First-principles data

At the optPBE-vdW level, an orthorhombic BaNiGe(001) slab (Cmce, #64) (15.4 Å film) shows a work function of 3.99 eV.
At the DFT-PBEsol level, a trigonal Sc3As2S(10-10) slab (P-3m1, #164) (13.1 Å film) shows a work function of 3.79 eV.
According to optPBE-vdW, the (110) surface of LaYGa2 (P4/mmm) (20.5 Å film) has a work function of 3.43 eV.
At the DFT-PBEsol level, a monoclinic Ba2RuO2Se2(010) slab (C2/m, #12) (6.0 Å film) shows a work function of 2.95 eV.
According to vdW-DF-C09, a (101) film of trimanganese dinitride (Mn3N2) (about 11 Å thick, with Co for the outermost Mn) (remark: doubtful) has a work function of 4.85 eV.
According to DFT-r2SCAN, the (110) surface of Fr2NbBr6 (Fm-3m) (11.4 Å film) has a work function of 4.27 eV.
At the DFT (LDA) level, a hexagonal Pd2Sn3(0001) slab (P6_3/mmc, #194) (6.5 Å film) (remark: doubtful) shows a work function of 4.09 eV.
According to r2SCAN+rVV10, an orthorhombic V4NiGa(100) slab (Cmmm, #65) (9.8 Å film) has a work function of 4.65 eV.
At the DFT-HSE06 level, a tetragonal Mg5Zn4(100) slab (I4/mmm, #139) (4.4 Å film) shows a work function of 3.71 eV.
According to DFT-HSE06, a (10-10) film of Sc3RhCu2 (about 8 Å thick ({211} on the underlying cubic axes), with Ni for the outermost Cu) has a work function of 3.24 eV.
At the DFT-r2SCAN level, the (101) surface of Zr5Ag (P4/mmm) (9.2 Å film) shows a work function of 3.38 eV.
According to r2SCAN+SOC, an orthorhombic Ti2In(001) slab (Cmcm, #63) (12.0 Å film) has a work function of 4.43 eV.
At the DFT-r2SCAN level, a tetragonal TaGa2Al(100) slab (I4/mmm, #139) (11.4 Å film) shows a work function of 4.31 eV.
According to r2SCAN+D3(BJ), a tetragonal Au2AgAl(110) slab (P4/mmm, #123) (8.7 Å film) has a work function of 4.64 eV.
According to DFT-r2SCAN, Fe substituting for Mo (next to 2 S and 4 Se) in a sheet of NbMo3S4Se4 (11.1% Fe) has a work function of 5.48 eV.
At the DFT-HSE06 level, an orthorhombic Pt2PdB(100) slab (Cmcm, #63) (8.4 Å film) shows a work function of 5.16 eV.
At the r2SCAN+SOC level, an orthorhombic Mo3GeSi5(010) slab (Imm2, #44) (9.6 Å film) shows a work function of 4.74 eV.
According to HISS, a monoclinic Ca3Ga2Ge4(010) slab (C2/m, #12) (8.2 Å film) (remark: doubtful: the cells may differ in a second way, such as a distortion that only some of them made, so their differences needn't come from the stated change) has a work function of 3.53 eV.
According to DFT-PBEsol, a rhombohedral Mo3Co3Al2(10-10) slab (R32, #155) (10.0 Å film) has a work function of 4.65 eV.
At the r2SCAN+SOC level, an orthorhombic Ca2PtAu(010) slab (Amm2, #38) (3.9 Å film) shows a work function of 2.62 eV.
According to DFT-r2SCAN, an orthorhombic W2Mo(010) slab (Cmcm, #63) (13.3 Å film) has a work function of 4.73 eV.
According to mTASK, a cubic Sr2PdAg(110) slab (Fm-3m, #225) (7.9 Å film) has a work function of 1.65 eV.
At the MGGAC level, a hexagonal Nb2RuAl3(10-10) slab (P6_3/mmc, #194) (8.9 Å film) shows a work function of 4.12 eV.
According to DFT-PBEsol, a tetragonal PuIr2Si2(100) slab (P4/nmm, #129) (4.1 Å film) (remark: not the ground state) has a work function of 4.32 eV.
According to WC, substitutional Se on the Br site in a sheet of lanthanum(II) bromide (LaBr2) (1 in 24) (remark: doubtful: the cells may differ in a second way, such as a distortion that only some of them made, so their differences needn't come from the stated change) has a work function of 4.04 eV.
At the HSE12 level, a tetragonal Y3CuZn2(101) slab (P4/mmm, #123) (13.2 Å film) shows a work function of 3.54 eV.
According to HSE12s, a monoclinic Ag7Cu2(100) slab (C2/m, #12) (4.3 Å film) has a work function of 4.29 eV.
At the DFT-HSE06 level, an orthorhombic NbCoAl(010) slab (Pnma, #62) (5.8 Å film) shows a work function of 4.65 eV.
At the optB86b-vdW level, a tetragonal Ir2Rh(001) slab (I4_1/amd, #141) (17.2 Å film) shows a work function of 5.55 eV.
According to DFT-r2SCAN, a trigonal Ti6Bi2N(0001) slab (P-3m1, #164) (4.8 Å film) has a work function of 3.98 eV.
At the DFT-r2SCAN level, a monoclinic NiAuSn4(001) slab (P2_1/c, #14) (9.9 Å film) shows a work function of 4.40 eV.
According to BEEF-vdW, a sheet of NbV3Te8 (R-3m) (2 layers) (remark: doubtful: the cells may differ in a second way, such as a distortion that only some of them made, so their differences needn't come from the stated change) has a work function of 5.03 eV.